In$_{2}$GaAsBi$_{2}$ [No. 44]
functional: PBEsol
DOS within ~0.2 eV of E$_{F}$: 0.117 states/eV per atom
Hill shear modulus: 18.37 GPa
isotropic Young's modulus in the Voigt–Reuss–Hill (VRH) scheme: 48.18 GPa
VRH Poisson's ratio: 0.312
longitudinal acoustic velocity (polycrystalline average): 3.143 km/s
transverse elastic wave velocity in the polycrystal: 1.644 km/s

Cr$_{3}$C [No. 71]
functional: r²SCAN
DOS within ~0.2 eV of E$_{F}$: 0.965 states/eV per atom
average electron speed at the Fermi level: 2.957 10⁵ m/s

LaAgZnGa$_{2}$ [No. 119]
functional: r²SCAN
DOS within ~0.2 eV of E$_{F}$: 0.361 states/eV per atom
isotropically averaged Drude plasma energy: 5.466 eV
Drude plasma frequency for light polarized in the basal plane: 5.134 eV
unscreened plasma frequency along c: 6.076 eV
ρ$_{0λ}$ averaged over transport directions: 13.99 10⁻¹⁶ Ω m²
basal-plane ρλ: 15.72 10⁻¹⁶ Ω m²

AgZnSbO4 [I-4]
functional: r²SCAN
mean atomic volume: 16.7 Å³ per atom